Simulation summary

Task: estimate the r²SCAN+rVV10 result for hexagonal AuNiBa2As2 [P-6m2].
Answer: average interband dielectric loss factor ε″ over the 800–2500 nm band 12

Task: estimate the r²SCAN+rVV10 shifted to the HSE06 gap result for CsPO2S [P-1].
Answer: n(0) 1.73, high-frequency dielectric constant ε∞ 2.98, refractive index n (λ = 589 nm) 1.75, birefringence in the long-wavelength limit 0.071, birefringence at 589 nm 0.078 and Abbe number 40

Task: estimate the r2SCAN meta-GGA result for Ta3Mo5 [Im-3m].
Answer: average volume per atom 16 Å³/atom

Task: estimate the HSE06 hybrid DFT result for monoclinic ZrCu3Cs2F12 [P2_1/m].
Answer: largest absolute integrated magnetization in any Cu atomic sphere 0.83 μB

Task: estimate the r²SCAN+rVV10 result for SbSiTe3 [R-3].
Answer: electron effective mass m* 0.16 m_e

Q: What does HSE06 hybrid DFT give for trigonal ScCaRbBr6 [P-31c]?
A: The theoretical band gap Eg is 4.9 eV.

Q: What does r2SCAN meta-GGA give for orthorhombic Cu3PtSr4 [Pmm2]?
A: The Pt 5d orbital occupancy per atom is 9.5, the barycentre of the filled part of the Pt 5d band referenced to the Fermi energy is -2.89 eV, the Cu 3d orbital occupancy per atom is 9.9 and the barycentre of the filled part of the Cu 3d band referenced to the Fermi energy is -2.88 eV.

Task: estimate the r²SCAN+rVV10 shifted to the HSE06 gap result for Ba2YTaS6 [R-3m].
Answer: theoretical onset–gap separation (E_onset − E_gap) 0.33 eV, lowest photon energy with direct absorption coefficient α_dir ≥ 10 μm⁻¹ 2.06 eV, direct-transition absorption coefficient α(589 nm) 12 per μm and ideal solar cell efficiency η (thickness L = 0.5 μm, direct absorption) 23.3 %

Task: estimate the r2SCAN meta-GGA result for monoclinic NiNa2IO6 [C2/m].
Answer: Ni 3d orbital occupancy per atom 8.0, barycentre of the filled part of the Ni 3d band referenced to the Fermi energy -2.45 eV, I 5p orbital occupancy per atom 1.4, barycentre of the filled part of the I 5p band referenced to the Fermi energy -6.60 eV, O 2p orbital occupancy per atom 5.0 and barycentre of the filled part of the O 2p band referenced to the Fermi energy -2.58 eV

Q: What does r2SCAN meta-GGA give for orthorhombic GaFe5Ti6 [Immm]?
A: The magnetic moment is 0.2 μ_B/atom.

Task: estimate the r2SCAN meta-GGA result for Sc4InGa3 [Pmm2].
Answer: Sc 3d orbital occupancy per atom 1.7, barycentre of the filled part of the Sc 3d band referenced to the Fermi energy -1.36 eV, In 5s orbital occupancy per atom 1.1, barycentre of the filled part of the In 5s band referenced to the Fermi energy -5.91 eV, In 5p orbital occupancy per atom 2.6 and barycentre of the filled part of the In 5p band referenced to the Fermi energy -2.27 eV

Q: What does r²SCAN+U give for HfV2F8 [C2/m]?
A: The spacing between the uppermost valence band and the next one of like spin is 0.01 eV.

Task: estimate the r2SCAN meta-GGA result for La2MgAu3Ge4 [P-4m2].
Answer: CIELAB lightness L* 77, CIELAB a* (+ red, − green) 0.00, color parameter b* 0.00 and chroma (C*ab) 1

Q: What does r2SCAN meta-GGA give for monoclinic Pa2CrZnO8 [C2/m]?
A: The electron DOS mass mde is 12 m_e, the effective conduction band density of states (300 K) is 9.8e+20 per cm³, the energy offset of the next same-spin conduction band is 1.39 eV, the hole effective mass mh* is 13 m_e, the density of states effective mass of holes is 11 m_e and the 300 K effective density of valence-band states NV is 8.7e+20 per cm³.

Q: What does r2SCAN meta-GGA give for tetragonal Sn2AgMgLa [I-4m2]?
A: The avg. Bader charge (La) is 1.47 e, the avg. Bader charge (Mg) is 1.52 e, the avg. Bader charge (Ag) is -0.61 e and the avg. Bader charge (Sn) is -1.19 e.

Task: estimate the HSE06 hybrid DFT result for rhombohedral PuHgI2 [R3m].
Answer: theoretical Eg (one spin channel) 2.81 eV

Q: What does HSE06 hybrid DFT give for tetragonal VSrO3 [P4/mbm]?
A: The theoretical band gap Eg is 1.5 eV.

Q: What does r2SCAN meta-GGA give for orthorhombic Ga3CuTi2 [Fmmm]?
A: The mean Bader basin volume V_Bader of Ti is 11.4 Å³, the mean Bader basin volume V_Bader of Cu is 15.0 Å³ and the mean Bader basin volume V_Bader of Ga is 17.1 Å³.

Q: What does r2SCAN meta-GGA give for hexagonal GaHf5Sb3 [P6_3/mcm]?
A: The average volume per atom is 20 Å³/atom.

Task: estimate the r2SCAN meta-GGA result for rhombohedral PtBi2CaO6 [R3].
Answer: principal EFG component Vzz at the Ca site 1.52 ×10²¹ V/m², η of the EFG at Ca 0.00, abs(CQ) for Ca 1.50 MHz and highest Ca NQR frequency 0.321 MHz

Task: estimate the r2SCAN meta-GGA result for tetragonal Zn9Co2La [I4_1/amd].
Answer: average volume per atom 15 Å³/atom

Q: What does r2SCAN meta-GGA give for La3In2 [P4/mbm]?
A: The magnetic moment is 0.0 μ_B/atom.

Task: estimate the r2SCAN meta-GGA result for orthorhombic PdSrBa [Imma].
Answer: average volume per atom 43 Å³/atom

Task: estimate the r2SCAN meta-GGA result for Sc2Ag3Zn4 [P-3m1].
Answer: Sc 3d projected DOS at the Fermi level (states/eV per Sc atom) 0.86, Ag 4d projected DOS at the Fermi level (states/eV per Ag atom) 0.053 and Zn 3d projected DOS at the Fermi level (states/eV per Zn atom) 0.007